Computed values

Crystal & Case & Theory & Remark & min. d(O–Hf), adsorbate O to surface Hf [angstrom] & Largest Δr(Ti–O) upon adsorption [angstrom] & Largest Δr(C–O) upon adsorption [angstrom] & Largest Δr(C–H) upon adsorption [angstrom] \\
\hline
Ti(OiPr)4 adsorbed on fluorinated monoclinic HfO2(-111), with 18.3 F per nm² & molecular adsorption, coverage 0.57 nm⁻² & r²SCAN+rVV10 & the surface is metastable, as it has a lower form; a bond of the surface opens & 2.16 & 0.142 & 0.085 & -0.020 \\